Simulation summary

Si-site vacancy close to the SiO2/Si0.5Ge0.5(001) interface with relaxed Si0.5Ge0.5, 0.8 Å into the Si0.5Ge0.5 from interface 2, at a site bonded to 1 Ge + 2 O + 1 Si
functional: DFT (r2SCAN)
remark: one site in one model; shallow levels aren't counted; the defect moves or rebonds away from this site
stable charge with the Fermi level at the VBM of Si0.5Ge0.5: -1 e
stable charge with the Fermi level at the CBM of Si0.5Ge0.5: -2 e